Computed values

formula; symmetry; functional; result
Na₂BeGeS₄; No. 82; r2SCAN meta-GGA; "electron eff. mass (ab plane) 3.9 mₑ; effective electron mass in the c direction 1.1 mₑ"
Ag₅CdCl₁₂; No. 2; HSE06 hybrid DFT; "max. abs. magnetic moment per Ag atom (within atomic spheres) 0.42 Bohr magnetons; max. abs. magnetic moment per Cl atom (within atomic spheres) 0.25 Bohr magnetons"
Ti2TaNi9; P4/mmm; r2SCAN meta-GGA; "absorption cross section per unit volume of a small sphere in water from 400 to 700 nm 6.9 μm²/μm³; absorption cross section per unit volume of a small sphere in water from 700 to 1350 nm 1.7 μm²/μm³"
CaCoB₁₄; No. 74; r2SCAN meta-GGA; separation of the two highest valence bands in the VBM spin channel 0.12 eV
YbMg₂Sb₂; No. 164; r²SCAN+rVV10; "C11 90.7 GPa; C12 33.0 GPa; C13 24.8 GPa; C33 78.3 GPa; C44 35.4 GPa; C14 5.4 GPa"
Lu5Re2O12; C2/m; r2SCAN meta-GGA; separation of the two highest valence bands in the VBM spin channel 0.27 eV
Rb3PbMg2Cl9; P-3m1; r²SCAN+rVV10; enthalpy of formation -2.11 eV atom⁻¹
Zr9Mo4Co; P63/mmc; r2SCAN meta-GGA; product of resistivity and electron mean free path along the least favourable axis 28.0 ×10⁻¹⁶ Ω m²